Calculated properties

crystal, symmetry, system, method, remark, result
InP (indium(III) phosphide), -, "iridium substitutional on indium, net spin 0 μB at charge +2 and 1 μB at charge +1", HISS, such values missed their lab check, full width at half maximum of the emission band at 0 K for electron capture at charge +2 0.16 eV
HfSiO4, I41/amd, "vacancy of Hf, net spin 2 μB at charge +2 and 1 μB at charge +1, in a metastable form at charge +1", DD-r2SCAN, such values missed their lab check, full width at half maximum of the emission band at 0 K for electron capture at charge +2 0.60 eV
β-gallia, "C2/m, monoclinic", "oxygen vacancy, on the O site with 3 Ga neighbours at a mean 1.91 Å, net spin 0 μB at charge +2 and 1 μB at charge +1, in a metastable form at charge +2", HSE06 hybrid DFT, one charge is never the lowest (negative U); one vibration describes it poorly; the host also self-traps holes; such values missed their lab check, emission bandwidth at 0 K for hole capture by a center of charge +1 0.48 eV
4H-carborundum, -, "molybdenum substitutional on silicon, on the quasi-cubic site of Si, net spin 2 μB at charge 0 and 3 μB at charge -1", HSE06 hybrid DFT, the spin is unsure; such values missed their lab check, emission bandwidth at 0 K for hole capture by a center of charge -1 0.37 eV
diamond cubic Si, Fd-3m, "vacancy of Si next to interstitial O, net spin 0 μB at charge 0 and 1 μB at charge -1", DD-r2SCAN, such values missed their lab check, full width at half maximum of the emission band at 0 K for electron capture at charge 0 0.12 eV; emission bandwidth at 0 K for hole capture by a center of charge -1 0.10 eV
cubic yttrium(III) oxide, "Ia3̄, cubic", "oxygen vacancy, net spin 0 μB at charge 0 and 1 μB at charge -1", DD-r2SCAN, the host also self-traps holes; such values missed their lab check, emission bandwidth at 0 K for hole capture by a center of charge -1 0.48 eV
monoclinic hafnium dioxide, "P2₁/c, monoclinic", "native hafnium interstitial, net spin 0 μB at charge +2 and 1 μB at charge +1", HSE06 hybrid DFT, a lower electronic state was found; the host also self-traps holes; such values missed their lab check, emission bandwidth at 0 K for hole capture by a center of charge +1 0.46 eV
alpha-Al2O3, R-3c, "Fe on Al's site, net spin 4 μB at charge +1 and 5 μB at charge 0, in a metastable form at charge +1", r2SCAN meta-GGA, such values missed their lab check, full width at half maximum of the emission band at 0 K for electron capture at charge +1 0.75 eV